DFT results

Within vdW-DF2, BiGe$_2$S$_2$SbTe$_3$ (Cm) (remark: doubtful: it includes the strain energy of another functional's geometry) is found to have an E$_{mix}$ (ref. Ge$_2$Bi$_2$S$_2$Te$_3$ and Ge$_2$Sb$_2$S$_2$Te$_3$, both R3m) of -0.484 meV atom⁻¹. A neutral Mo antisite on the Br site (Mo$_\text{Br}$) in BrMo$_3$S$_3$ (R$\bar{3}$) (periodic cell with 28 atoms) was studied in PBEsol, where its mean density of states in a window of roughly ±0.4 eV centred on E$_F$ equals 0.422 states/eV per atom. Within PBEsol, the (0001) CoRu$_2$ surface (P$\bar{3}$m1) (6.3 Å thick layer) is found to have a work function Φ of 5.36 eV. A neutral Ge antisite on the C site (Ge$_\text{C}$) in CGe$_5$Si$_2$ (Pm) (periodic cell with 32 atoms) was studied in r²SCAN, where its mean density of states in a window of roughly ±0.4 eV centred on E$_F$ equals 0.054 states/eV per atom. Sc4FeCoSi2Ge2 (Cm) was studied in r²SCAN, where its ΔE$_f$ equals -0.78 eV per atom. Within EAM (force field), Ni$_6$Pt (R$\bar{3}$m) is found to have a single-crystal elastic constant C44 of 64.12 GPa, an isotropic Poisson ratio (VRH) of 0.323, a longitudinal sound speed in the polycrystalline material of 4.919 km/s, a shear sound speed (polycrystalline) of 2.518 km/s and a Debye characteristic temperature from elastic data of 372.7 K. the (110) Ba$_2$CaO$_6$Se surface (Fm$\bar{3}$m) (5.8 Å thick layer) was studied in HSE06, where its computed energy band gap equals 3.05 eV. A neutral vacant palladium site (Vac_{Pd}) in Cu4PdU (F-43m, no. 216) (24-atom simulation cell, with respect to the elemental phases) was studied in PET-MAD-S 1.6+D3(BJ) (machine-learned potential), where its formation energy E$_f$ equals 3.26 eV. Within revTPSS, PtS$_5$SeSn$_2$ (Cm) is found to have a reciprocal of the direction-averaged inverse hole effective mass of 1.204 m_e. Br substituting for S (site 3 of 4) in Cd4Zn3S4Se3 (R3m) (1 in 12) was studied in HSE06, where its energy of substitution equals 1.39 eV. Au$_2$La$_4$PbPt (Cm) was studied in PBEsol, where its ΔE$_f$ equals -0.78 eV per atom. the (001) Cu$_4$Y surface (I4/mmm) (6.7 Å thick layer) was studied in LDA, where its mean density of states in a window of roughly ±0.2 eV centred on E$_F$ equals 0.426 states/eV per atom. Within LDA (VWN), C$_3$Ta$_2$W (I4/mmm) is found to have a computed energy band gap of 0.00 eV. Within r²SCAN, the (11$\bar{2}$0) HfSb$_2$Sr surface (R$\bar{3}$m) (4.2 Å thick layer) is found to have a CBM depth below vacuum of 3.24 eV. the (110) As$_2$BaCaZn surface (Cmc2$_1$) (4.2 Å thick layer) was studied in HSEsol, where its computed energy band gap equals 1.79 eV. Neutral interstitial Al (Al$_\text{i}$) in AlAu$_4$Mg$_2$Sr (R$\bar{3}$m) (periodic cell with 32 atoms) was studied in PBEsol, where its mean density of states in a window of roughly ±0.4 eV centred on E$_F$ equals 0.344 states/eV per atom.